At the r2SCAN level, V_Mo-H_i in 2H-MoS2 (2H polytype, at the measured lattice, charge -3, atom: S with 1 H at 1.36 Å and 2 Mo at 2.43 Å, 1.4 Å from the defect) shows a S Bader charge q (ground state) of -0.23 e and a S Bader charge variation ΔQ with respect to the perfect lattice of 0.39 e.